Simulation summary

Ru$_{2}$CaP$_{2}$ (I4/mmm) (cell and coordinates from the r²SCAN meta-GGA) was studied in r²SCAN + spin-orbit coupling, where its Sharvin conductance per unit area through the (001) plane equals 0.474 ×10¹⁵ S/m², its Sharvin conductance per unit area through the (100) plane equals 0.378 ×10¹⁵ S/m², its Sharvin conductance per unit area through the (110) plane equals 0.360 ×10¹⁵ S/m², its Sharvin conductance per unit area through the (101) plane equals 0.389 ×10¹⁵ S/m² and its Sharvin conductance per unit area through the (111) plane equals 0.369 ×10¹⁵ S/m².
Within r²SCAN + spin-orbit coupling, SnNi$_{2}$Mg (Fm-3m) (remark: not checked against measurements) is found to have a Sharvin conductance per unit area through the (001) plane of 0.900 ×10¹⁵ S/m², a Sharvin conductance per unit area through the (110) plane of 0.910 ×10¹⁵ S/m², a Sharvin conductance per unit area through the (111) plane of 0.932 ×10¹⁵ S/m² and an orientation-averaged ballistic conductance per unit area of 0.912 ×10¹⁵ S/m².
BiPd (P6$_{3}$/mmc) was studied in LAK (remark: not checked against measurements), where its Sharvin conductance per unit area through the (0001) plane equals 0.704 ×10¹⁵ S/m², its Sharvin conductance per unit area through the (10-10) plane equals 0.734 ×10¹⁵ S/m², its Sharvin conductance per unit area through the (11-20) plane equals 0.761 ×10¹⁵ S/m², its Sharvin conductance per unit area through the (10-11) plane equals 0.717 ×10¹⁵ S/m² and its orientation-averaged ballistic conductance per unit area equals 0.716 ×10¹⁵ S/m².
HfGa (Pbcm) (r2SCAN structure, axes c < b < a) was studied in PBEsol, where its Sharvin conductance per unit area through the (001) plane equals 0.357 ×10¹⁵ S/m², its Sharvin conductance per unit area through the (100) plane equals 0.134 ×10¹⁵ S/m², its Sharvin conductance per unit area through the (010) plane equals 0.236 ×10¹⁵ S/m², its Sharvin conductance per unit area through the (110) plane equals 0.211 ×10¹⁵ S/m², its Sharvin conductance per unit area through the (101) plane equals 0.324 ×10¹⁵ S/m² and its Sharvin conductance per unit area through the (011) plane equals 0.328 ×10¹⁵ S/m².
YNiSi3 (Cmmm) (r2SCAN structure, axes a < c < b) was studied in r²SCAN, where its Sharvin conductance per unit area through the (001) plane equals 0.434 ×10¹⁵ S/m², its Sharvin conductance per unit area through the (100) plane equals 0.464 ×10¹⁵ S/m², its Sharvin conductance per unit area through the (010) plane equals 0.215 ×10¹⁵ S/m², its Sharvin conductance per unit area through the (110) plane equals 0.457 ×10¹⁵ S/m², its Sharvin conductance per unit area through the (101) plane equals 0.422 ×10¹⁵ S/m² and its Sharvin conductance per unit area through the (011) plane equals 0.428 ×10¹⁵ S/m².
Within LAK, L11 silver antimony telluride (cell and coordinates from the r²SCAN meta-GGA) (remark: without dispersion, so weakly bound layers or chains may lie too far apart; the lattice has imaginary phonons at 295 K in one or more functionals) is found to have a Sharvin conductance per unit area through the (0001) plane of 0.163 ×10¹⁵ S/m², a Sharvin conductance per unit area through the (10-10) plane of 0.165 ×10¹⁵ S/m², a Sharvin conductance per unit area through the (11-20) plane of 0.163 ×10¹⁵ S/m² and a Sharvin conductance per unit area through the (10-11) plane of 0.162 ×10¹⁵ S/m².
B2 AlOs (cell and coordinates from the r²SCAN meta-GGA) was studied in r²SCAN, where its Sharvin conductance per unit area through the (001) plane equals 1.26 ×10¹⁵ S/m², its Sharvin conductance per unit area through the (110) plane equals 1.36 ×10¹⁵ S/m² and its Sharvin conductance per unit area through the (111) plane equals 1.38 ×10¹⁵ S/m².
Ga$_{2}$Au$_{2}$Sr (P4/nmm) (cell and coordinates from the r²SCAN meta-GGA) was studied in r²SCAN, where its Sharvin conductance per unit area through the (001) plane equals 0.304 ×10¹⁵ S/m², its Sharvin conductance per unit area through the (100) plane equals 0.650 ×10¹⁵ S/m², its Sharvin conductance per unit area through the (110) plane equals 0.611 ×10¹⁵ S/m², its Sharvin conductance per unit area through the (101) plane equals 0.622 ×10¹⁵ S/m² and its Sharvin conductance per unit area through the (111) plane equals 0.597 ×10¹⁵ S/m².
CaPtGe2 (Immm) (r2SCAN structure, axes a < b < c) was studied in r²SCAN, where its Sharvin conductance per unit area through the (001) plane equals 0.284 ×10¹⁵ S/m², its Sharvin conductance per unit area through the (100) plane equals 0.436 ×10¹⁵ S/m², its Sharvin conductance per unit area through the (010) plane equals 0.229 ×10¹⁵ S/m², its Sharvin conductance per unit area through the (110) plane equals 0.398 ×10¹⁵ S/m², its Sharvin conductance per unit area through the (101) plane equals 0.430 ×10¹⁵ S/m² and its Sharvin conductance per unit area through the (011) plane equals 0.250 ×10¹⁵ S/m².
Within PBEsol, delta-TaN (Fm-3m) (remark: not checked against measurements; the lattice has imaginary phonons at 295 K in one or more functionals) is found to have a Sharvin conductance per unit area through the (001) plane of 1.49 ×10¹⁵ S/m², a Sharvin conductance per unit area through the (110) plane of 1.66 ×10¹⁵ S/m², a Sharvin conductance per unit area through the (111) plane of 1.70 ×10¹⁵ S/m² and an orientation-averaged ballistic conductance per unit area of 1.64 ×10¹⁵ S/m².
Within LAK, Al$_{3}$Pd$_{5}$ (Pbam) (DFT-r2SCAN optimised structure, c$_{0}$ < a$_{0}$ < b$_{0}$) is found to have a Sharvin conductance per unit area through the (111) plane of 0.441 ×10¹⁵ S/m².
Ta (Im-3m) was studied in PBEsol (remark: not checked against measurements), where its Sharvin conductance per unit area through the (001) plane equals 1.85 ×10¹⁵ S/m², its Sharvin conductance per unit area through the (110) plane equals 1.80 ×10¹⁵ S/m², its Sharvin conductance per unit area through the (111) plane equals 1.81 ×10¹⁵ S/m² and its orientation-averaged ballistic conductance per unit area equals 1.82 ×10¹⁵ S/m².
NbRh (P2/m) was studied in RPBE (remark: not checked against measurements; the lattice has imaginary phonons at 295 K in one or more functionals), where its Sharvin conductance per unit area through the (001) plane equals 0.743 ×10¹⁵ S/m², its Sharvin conductance per unit area through the (100) plane equals 0.995 ×10¹⁵ S/m², its Sharvin conductance per unit area through the (010) plane equals 1.00 ×10¹⁵ S/m², its Sharvin conductance per unit area through the (110) plane equals 1.06 ×10¹⁵ S/m², its Sharvin conductance per unit area through the (101) plane equals 0.871 ×10¹⁵ S/m² and its Sharvin conductance per unit area through the (011) plane equals 0.984 ×10¹⁵ S/m².
CsCl-type PdCa (cell and coordinates from the r²SCAN meta-GGA) was studied in HSE06, where its Sharvin conductance per unit area through the (001) plane equals 0.441 ×10¹⁵ S/m², its Sharvin conductance per unit area through the (110) plane equals 0.485 ×10¹⁵ S/m² and its Sharvin conductance per unit area through the (111) plane equals 0.494 ×10¹⁵ S/m².
GaCa (Cmcm) (r2SCAN-relaxed structure, a < c < b) was studied in LAK (remark: the lattice has imaginary phonons at 295 K in one or more functionals), where its Sharvin conductance per unit area through the (001) plane equals 0.287 ×10¹⁵ S/m², its Sharvin conductance per unit area through the (100) plane equals 0.613 ×10¹⁵ S/m², its Sharvin conductance per unit area through the (010) plane equals 0.203 ×10¹⁵ S/m², its Sharvin conductance per unit area through the (110) plane equals 0.588 ×10¹⁵ S/m², its Sharvin conductance per unit area through the (101) plane equals 0.488 ×10¹⁵ S/m² and its Sharvin conductance per unit area through the (011) plane equals 0.298 ×10¹⁵ S/m².
ZrIr (Cmcm) (r2SCAN structure, axes a < c < b) was studied in r²SCAN + spin-orbit coupling, where its Sharvin conductance per unit area through the (001) plane equals 0.336 ×10¹⁵ S/m², its Sharvin conductance per unit area through the (100) plane equals 0.594 ×10¹⁵ S/m², its Sharvin conductance per unit area through the (010) plane equals 0.184 ×10¹⁵ S/m², its Sharvin conductance per unit area through the (110) plane equals 0.587 ×10¹⁵ S/m², its Sharvin conductance per unit area through the (101) plane equals 0.528 ×10¹⁵ S/m² and its Sharvin conductance per unit area through the (011) plane equals 0.330 ×10¹⁵ S/m².